Q: What does the bands' velocities (r²SCAN, with PBEsol's spin-orbit correction) give for Zr2BeSiTe in P-6m2, no. 187 (spin-orbit: if heavy)?
A: The unscreened free-carrier plasma energy (r2SCAN meta-GGA, any SOC correction included) is 2.57 eV.

Q: What does r2SCAN meta-GGA give for the (010) surface plane of CsRb2GaOS2 in P21/c, no. 14?
A: The E_surf is 0.30 J/m2.

Task: estimate the r2SCAN meta-GGA result for the (11-21) surface plane of OsBeGe in P3112, no. 151.
Answer: work function φ 4.88 eV

Q: What does r2SCAN meta-GGA give for cerium nitride (CeN) in P63mc, no. 186?
A: The modulus of rigidity is 26 GPa and the Young's modulus of elasticity is 71 GPa.

Q: What does r²SCAN+rVV10 give for InSb3S6 in P21/m?
A: The modulus of rigidity is 10 GPa and the Young's modulus of elasticity is 25 GPa.

Q: What does Slack's formula on r²SCAN's elastic constants give for rubidium niobate (RbNbO3) in P4mm, no. 99?
A: The κ_lat at 300 K from Slack's equation is 5.2 W m⁻¹ K⁻¹.

Task: estimate the r²SCAN+rVV10 result for Sc3AsSeS in P3m1, no. 156.
Answer: width of the photon-energy range with indefinite permittivity 0.00 eV, chroma C* 10, CIELAB L* 55, color coordinate a* -6, CIE b* -9 and minimum plasma frequency over polarization directions 3.42 eV

Q: What does HSEsol give for Li3TaZn2As4 in I-42m, no. 121?
A: The calculated minimum direct band gap is 0.84 eV, the calculated E_gap with SO coupling is 0.69 eV, the density is 5.30 g cm⁻³ and the formation energy ΔEcp relative to the most competing phases is 212 meV per atom.

Task: estimate the r2SCAN meta-GGA result for the (10-14) surface plane of Hf4CN3 in R-3m, no. 166.
Answer: work function φ 3.45 eV

Task: estimate the r²SCAN with the gap of HSE06, with independent particles result for AgCuO3 in Cc (gap: HSE06, wavelength: 365, period: 100, width: 30, height: 150).
Answer: n (film, λ = 365 nm) 3.76 and imaginary part of the film's refractive index at 365 nm 1.84

Task: estimate the r2SCAN meta-GGA result for Ta7MnFe8Sb7Te in F-43m, no. 216.
Answer: ΔHf -0.13 eV atom⁻¹

Task: estimate the r2SCAN meta-GGA result for Mg4PtCu in I422, no. 97.
Answer: density 5.42 g cm⁻³, formation energy ΔEcp relative to the most competing phases 23 meV per atom, atomization energy per atom 3.16 eV atom⁻¹ and density of states at the Fermi level 0.36 per eV per atom

Task: estimate the r²SCAN, from the optical spectrum result for Sr4Ta3VO12 in Im-3m, no. 229.
Answer: conduction-electron plasma energy 2.37 eV

Q: What does r2SCAN meta-GGA give for the (001) surface plane of RbSrSb in P4/nmm, no. 129?
A: The E_surf is 0.18 J/m2.

Q: What does HSE06+D3 give for K8ZnTe2Se4 in I-4?
A: The ΔHf is -1.12 eV atom⁻¹.

Task: estimate the r2SCAN meta-GGA result for MgAgP in F-43m, no. 216.
Answer: ΔHf -0.41 eV atom⁻¹

Task: estimate the r²SCAN with independent particles and HSE06's gap result for Y4Si3H4Br4F10 in P-1, no. 2.
Answer: reciprocal dispersive power 29.5, spread in the absorption edge across light polarizations 1.48 eV, electronic contribution to the relative permittivity at the independent-particle level 3.03, maximum theoretical power conversion efficiency (PCE) of a solar absorber layer 500 nm thick 0.0 % and α at λ = 589 nm 0.00 per μm

Q: What does r²SCAN, harmonic give for BeScAlTiO6 in Pna21?
A: The minimum optical phonon frequency at q = 0 (r2SCAN, imaginary given as negative) is 134 1/cm, the r2SCAN frequency of the highest-lying Γ phonon before the LO-TO correction is 863 1/cm, the lowest r2SCAN phonon frequency at zone-boundary points q = G/2 (negative if imaginary) is 82 1/cm, the max. imag. phonon freq. (r2SCAN, listed as negative, 0 if none) is 0 1/cm, the highest r2SCAN phonon frequency is 961 1/cm and the average phonon frequency (r2SCAN) is 457 1/cm.

Q: What does Boltzmann equation in PET-MAD, on a structure that the potential relaxed and DFT didn't give for Ca3As2O6 in P21/c (temperature: 300)?
A: The relative coherence contribution to the lattice thermal conductivity at 300 K (BTE, machine-learned potential) is 38.14 %, the four-phonon scattering fraction for heat-carrying phonons at 300 K (BTE, MLIP) is 8.0 %, the phonon mean-free-path at a normalised accumulated thermal conductivity of 0.5 at 300 K (Peierls–Boltzmann equation, ML interatomic potential) is 8.3 nm, the a-axis lattice thermal conductivity at 300 K (BTE, machine-learned potential) is 1.37 W m⁻¹ K⁻¹, the BTE-calculated LTC along the b axis at 300 K using a machine-learning force field (MLFF) is 1.16 W m⁻¹ K⁻¹ and the κL,c(300 K) from MLIP + phonon BTE is 1.29 W m⁻¹ K⁻¹.

Q: What does r2SCAN meta-GGA give for LuHfPt2SnBi in P-4m2, no. 115?
A: The ΔHf is -1.07 eV atom⁻¹.

Task: estimate the r2SCAN meta-GGA result for CaRh2O4 in Fd-3m.
Answer: density 5.90 g cm⁻³, formation energy ΔEcp relative to the most competing phases 67 meV per atom and atomization energy per atom 5.07 eV atom⁻¹

Q: What does r2SCAN meta-GGA give for ZnWMoN4 in R3m, no. 160?
A: The ΔHf is -0.41 eV atom⁻¹.

Q: What does r2SCAN meta-GGA give for Ti6CrFe14Si7 in R-3?
A: The ΔHf is -0.46 eV atom⁻¹.

Task: estimate the r²SCAN+rVV10 result for the (211) surface of In4Bi3 in I-43d.
Answer: E_surf 0.54 J/m2

Q: What does Boltzmann equation in r²SCAN+rVV10 give for NaMg2AlS4 in Pmn21, no. 31 (temperature: 300, grain: 20)?
A: The average lattice thermal conductivity at 300 K from the Boltzmann transport equation with r2SCAN is 5.70 W m⁻¹ K⁻¹, the lattice thermal conductivity along the least conductive direction at 300 K (BTE, r2SCAN) is 5.03 W m⁻¹ K⁻¹, the anisotropy factor κ_lat(max)/κ_lat(min) at T = 300 K from the BTE with the r2SCAN meta-GGA is 1.27, the mean phonon Γ/ω at 300 K (r2SCAN BTE) is 1.42 %, the wave-like tunneling fraction of the lattice thermal conductivity at 300 K from the Boltzmann transport equation with r2SCAN is 4.20 % and the average κ_lat (r2SCAN+vdW, 300 K, grain size 20 nm) is 2.2 W m⁻¹ K⁻¹.

Q: What does r²SCANh give for YMg5Al9C10 in P1, no. 1?
A: The calculated energy gap is 2.36 eV.

Task: estimate the r2SCAN meta-GGA result for chalcopyrite InGaP2.
Answer: ΔHf -0.44 eV atom⁻¹

Task: estimate the r2SCAN meta-GGA result for Cu4ZnAl in Amm2, no. 38.
Answer: volume per atom 12.2 Å³/atom

Task: estimate the r²SCAN+rVV10 result for the (101) surface plane of HgAl2Te4 in I-4, no. 82.
Answer: E_surf 0.46 J/m2

Task: estimate the r²SCAN+rVV10 result for InPbBi in I41md.
Answer: calculated energy gap 0.00 eV

Task: estimate the r2SCAN meta-GGA result for the (121) surface plane of LiCoB4 in Pbam, no. 55.
Answer: work function φ 4.42 eV

Q: What does r2SCAN meta-GGA give for Zn3GaAl5 in P3m1, no. 156?
A: The magnetization M is 0.00 μB per atom.